Simulation summary

Formula & Case & Functional & Remark & Result \\
\hline
dimer-reconstructed Si(100)-(2×1) surface with each dimer atom capped by one H & etch step (*Si)2(*SiH)SiH + Cl2(g) → (*Si)(*SiH)SiHCl + *SiCl (Cl2 breaking the Si-Si back bond), simulation cell with a 1.18 nm² cross-section parallel to the surface & RPBE//r²SCAN+rVV10 & not checked against measurements; other bonds change too & reaction energy (from the separated reactants to the product) -1.21 eV \\
the reaction AlH(CH3)2F* → AlH(CH3)F* + CH3* on Al/Ir-terminated IrAl(110) & - & optB88-vdW//rev-vdW-DF2 & this method puts whole depositions too far uphill; a bond is so stretched that an adsorbate may be little more than its pieces & reaction energy (each species adsorbed separately) -0.36 eV \\
surface reaction CH$_{2}$CH(ads) + O(ads) → C$_{2}$H$_{2}$(ads) + OH(ads) on Ni(111) & - & optB88-vdW//rev-vdW-DF2 & not checked against measurements & reaction energy (each species adsorbed separately) -0.40 eV \\
Mo(110) with a (2×1) array of threefold-coordinated O adatoms at a coverage of 0.5 ML & reaction Hf(NMe2)4 → C8H23HfN4* + H* (by C-H scission, on the surface's metal atoms; Hf(NMe2)4 = tetrakis(dimethylamido)hafnium), cell footprint 1.12 nm² & rev-vdW-DF2//r²SCAN+rVV10 & not checked against measurements; other bonds change too & reaction energy (from the separated reactants to the adsorbed products, with the surface annealed) -2.42 eV \\
reaction C$_{2}$H$_{5}$* → CH$_{3}$CH* + H* on Ru/Si-terminated CsCl-type RuSi(110) & - & r²SCAN+rVV10//rev-vdW-DF2 & not checked against measurements & reaction energy (each species adsorbed separately) 0.33 eV \\
bare tungsten(110) & reaction Mo(NtBu)2(NMe2)2 → Mo(NtBu)(NMe2)2* + NtBu* (Mo(NtBu)2(NMe2)2 = bis(tert-butylimido)bis(dimethylamido)molybdenum), cell footprint 1.48 nm² & rev-vdW-DF2//r²SCAN+rVV10 & not checked against measurements; other bonds change too & reaction energy (from the separated reactants to the adsorbed products) -6.01 eV \\
H/Ge(110) surface, H-covered everywhere but the reaction site & reaction Cl* + H* → HCl(g) (recombinative desorption) at two bonded surface atoms (Ge-Cl and Ge-H), cell cross-section 1.36 nm² parallel to the surface & HSE06-D3(BJ)//r²SCAN+rVV10 with a CCSD(T) cluster correction & not checked against measurements & reaction energy (to the separated products) 2.13 eV; reaction energy (to the adsorbed products, before desorption) 1.86 eV; desorption energy of the gaseous product 0.27 eV \\
surface reaction CHC(ads) + O(ads) → C2(ads) + OH(ads) on Rh(211) & - & RPBE//rev-vdW-DF2 & not checked against measurements & reaction energy (each species adsorbed separately) 0.34 eV \\
a-Ta$_{2}$O$_{5}$ with an OH site density of 4.7 sites/nm² & reaction O-H* + Ru(acac)2(CO)2 → O-Ru(acac)(CO)2* + Hacac (Ru(acac)2(CO)2 = bis(acetylacetonato)dicarbonylruthenium), cell footprint 1.27 nm² & rev-vdW-DF2//r²SCAN+rVV10 & not checked against measurements; one patch of a glass that a learned potential made; the slab has a lower form & reaction energy (from the separated reactants to the adsorbed products) -0.32 eV; reaction energy (from the separated reactants to the separated products) -0.32 eV; desorption energy of the gaseous product 0.00 eV \\
amorphous Si3N4 with 4.3 NH2 and 4.3 NH per nm² & reaction N-H* + Ta(NMe2)5 → N-Ta(NMe2)4* + HNMe2 (Ta(NMe2)5 = pentakis(dimethylamido)tantalum), 1.16 nm² cell & optB88-vdW//r²SCAN+rVV10 & not checked against measurements; its edge-sharing tetrahedra may be unusually reactive; one patch of a glass that a learned potential made; the slab has a lower form & reaction energy (from the separated reactants to the adsorbed products) -1.38 eV; reaction energy (from the separated reactants to the separated products) -0.68 eV; reaction energy (from the separated reactants to the separated products, with the surface annealed) -0.88 eV; desorption energy of the gaseous product 0.70 eV \\
surface step CuCl* + B* → Cu* + BCl* on the Cu(111) surface & - & r²SCAN+rVV10//rev-vdW-DF2 & this method puts whole depositions too far uphill & reaction energy (each species adsorbed separately) -0.73 eV \\
reaction AlH(CH3CH(CH3)O)* → AlH* + CH3CH(CH3)O* on Al-terminated γ-TiAl(110) & - & RPBE//rev-vdW-DF2 & this method puts whole depositions too far uphill & reaction energy (each species adsorbed separately) 0.27 eV \\
bare ruthenium(0001) & reaction CoCp(CO)2 → Co(C5H5)(CO)* + CO* (CoCp(CO)2 = dicarbonyl(cyclopentadienyl)cobalt) at a full inhibitor layer of acetylacetone (enol) (bound by Hacac → C5H7O2* + ½ H2; 2.5 per nm²), less one molecule per cell,, cell footprint 1.57 nm² & rev-vdW-DF2//r²SCAN+rVV10 & not checked against measurements; its electronic state is in doubt & reaction energy (from the separated reactants to the adsorbed products) -2.45 eV \\
surface reaction CH$_{3}$CH$_{2}$CH$_{2}$* → CH$_{3}$CHCH$_{2}$* + H* on the Si-terminated PtSi(011) surface (axes b < a < c) & - & optB88-vdW//rev-vdW-DF2 & not checked against measurements & reaction energy (each species adsorbed separately) -0.12 eV \\
a-Al$_{2}$O$_{3}$ with an OH site density of 7.2 sites/nm² & reaction Ti(NMe2)4 → TiC8H24N4(H)* (in which the surface's O-H bond parts, with what it took from the surface in brackets; Ti(NMe2)4 = tetrakis(dimethylamido)titanium), cell footprint 1.11 nm² & ωB97M-V//r²SCAN+rVV10 & not checked against measurements; one patch of a glass that a learned potential made; the slab has a lower form & reaction energy (from the separated reactants to the adsorbed products) -2.18 eV \\
reaction Sc(cyclo[CCHCHCHCH])* → Sc* + cyclo[CCHCHCHCH]* on Al/Sc-terminated Al3Sc(111) precovered with 13.8 Al per nm² & 1.16 nm² of surface per periodic cell & r²SCAN+rVV10//rev-vdW-DF2 & this method puts whole depositions too far uphill; the surface itself rearranges & reaction energy (each species adsorbed separately) 2.16 eV \\
clean Si(001)-2x1 & reaction C (adatom) + Si (top layer) → C (top layer) + Si (adatom) (an adatom's exchange into the top layer), cell cross-section 2.36 nm² parallel to the surface & rev-vdW-DF2//r²SCAN+rVV10 & not checked against measurements & reaction energy -0.53 eV \\
clean TiN (100) facet & reaction [C4H9S]* + ZrCl4 → Cl* + [C4H9S]ZrCl3* at a full inhibitor layer of butanethiol (bound by BuSH → C4H9S* + ½ H2; 5.6 per nm²), less one molecule per cell,, cell footprint 1.78 nm² & optB88-vdW//r²SCAN+rVV10 & not checked against measurements; other bonds change too; the reference layer relaxed to a lower form & reaction energy (from the separated reactants to the separated products) 0.97 eV \\
Cu2O(100) with 5.6 bridging OH per nm² (a model of copper's native oxide) & reaction O-H* + MoCl5 → O-MoCl4* + HCl at a full inhibitor layer of acetic acid (bound by AcOH + OH* → C2H3O2* + H2O; 5.6 per nm²), less one molecule per cell,, 1.43 nm² cell & optB88-vdW//r²SCAN+rVV10 & not checked against measurements; the separated products may be too high & reaction energy (from the separated reactants to the separated products) -0.77 eV \\
Co(0001) with 7.1 Cl/nm² on the terrace & etch step *CoCl2 + *Cl → CoCl3(g) (the Co is an adatom, and takes Cl from the terrace), simulation cell with a 0.84 nm² cross-section parallel to the surface & RPBE//r²SCAN+rVV10 & not checked against measurements; the open-shell product is less sure & reaction energy (to the separated products) -0.27 eV; desorption energy of the gaseous product -0.24 eV; desorption energy of the gaseous product (from its lowest adsorbed form found) 0.40 eV \\
formation of CCHCHC* and CH* from CHCCHCHC* on (021)-oriented C49-TiSi$_{2}$ with silicon termination (axis convention a < c < b) & - & r²SCAN+rVV10//rev-vdW-DF2 & not checked against measurements & reaction energy (each species adsorbed separately) -0.31 eV \\
amorphous TiO2 with 4.1 OH per nm² & reaction MoCl5 → MoCl4* + Cl* at a full inhibitor layer of acetylacetone (enol) (bound by Hacac + OH* → C5H7O2* + H2O; 2.0 per nm²), less one molecule per cell,, 1.46 nm² cell & optB88-vdW//r²SCAN+rVV10 & not checked against measurements; one patch of a glass that a learned potential made & reaction energy (from the separated reactants to the adsorbed products) -1.50 eV \\
amorphous HfSiO4 & reaction Si-O + H2 → Si-H + H-O of one molecule with one Si-O bond, at one 1.6 Å bond picked for a low product, with the attacked Si bonded to 4 O, and the leaving O to 2 Si at an angle of 130° to the bond & rev-vdW-DF2 on r²SCAN+rVV10 geometries & the same calculation in r2SCAN+rVV10 missed its lab check on reaction energies; a learned potential made the glass; the search is unsure in glasses with a metal; the attacked bond doesn't fully break & reaction energy (from the free gas and the empty glass, negative if favourable) 0.26 eV \\
WOF$_{4}$(a) → WF$_{4}$(a) + O(a) on the Si-terminated (112) face of the tetragonal polymorph of WSi$_{2}$ & - & rev-vdW-DF2 & this method puts whole depositions too far uphill; the surface itself rearranges & reaction energy (each species adsorbed separately) -0.56 eV \\
surface decomposition of SiI$_{3}$* to SiI$_{2}$* + I* on the Si termination of Mo$_{3}$Si(110) & - & r²SCAN+rVV10//rev-vdW-DF2 & not checked against measurements & reaction energy (each species adsorbed separately) -0.03 eV \\
Si(111)-H surface & reaction H* + H* → H2(g) (recombinative desorption) at two neighbouring top atoms (Si-H and Ge-H), cell cross-section 1.15 nm² parallel to the surface & RPBE//r²SCAN+rVV10 & not checked against measurements & reaction energy (to the separated products) 1.80 eV; reaction energy (to the adsorbed products, before desorption) 1.82 eV; desorption energy of the gaseous product -0.02 eV \\
a-SiO$_{2}$ with an OH site density of 4.1 sites/nm² & reaction [C4H10O2Si]H* + MoO2Cl2 → [C4H10O2Si]MoO2Cl* + HCl at a full inhibitor layer of butyltrihydroxysilane (bound by Si(nBu)(OH)3 + H* → SiC4H11O2* + H2O; 2.8 per nm²), less one molecule per cell,, cell footprint 1.45 nm² & optB88-vdW//r²SCAN+rVV10 & not checked against measurements; one patch of a glass that a learned potential made; the separated products may be too high; the slab has a lower form & reaction energy (from the separated reactants to the separated products) -0.34 eV \\
the reaction Al(CH3)3* + TaF5* → Al(CH3)3F* + TaF4* on Al-terminated Al3Ta(110) & - & RPBE//rev-vdW-DF2 & this method puts whole depositions too far uphill & reaction energy (each species adsorbed separately) -0.45 eV \\
NiAl(110) with 9.7 F per nm² on its terrace & etch step *AlF2 + *F → AlF3(g) (the Al is an adatom, and takes F from the terrace), 0.92 nm² cell & r²SCAN+rVV10 & not checked against measurements & reaction energy (to the adsorbed product in its lowest form found) -0.99 eV \\
amorphous Al2SiO5 & reaction Al-O + HF → Al-F + H-O of one molecule with one Al-O bond, at one 1.75 Å bond picked as typical, with the attacked Al bonded to 4 O, and the leaving O to 3 Al at angles of 93° and 146° to the bond & r²SCAN on r²SCAN+rVV10 geometries & the same calculation in r2SCAN+rVV10 missed its lab check on reaction energies; a learned potential made the glass; other bonds change too; the search is unsure in glasses with a metal & reaction energy (from the free gas and the empty glass, negative if favourable) -0.49 eV \\
clean AlAs(110) surface & reaction In (adatom) + Al (top layer) → In (top layer) + Al (adatom) (an adatom's exchange into the top layer), cell cross-section 1.36 nm² parallel to the surface & HSE06-D3(BJ)//r²SCAN+rVV10 & not checked against measurements & reaction energy 1.10 eV; reaction energy (to the product, at the best site found) 0.95 eV \\
Nb(110) with 3.3 F per nm² on its terrace & etch step *NbF3 + *F → NbF4(g) (the Nb is an adatom, and takes F from the terrace), 1.23 nm² cell & RPBE//r²SCAN+rVV10 & not checked against measurements; the initial surface has a lower form & reaction energy (to the adsorbed product in its lowest form found) -0.31 eV \\